Task: estimate the HSE06 result for GeLi2Mg [No. 225].
Answer: cell volume per atom 15.6 Å³/atom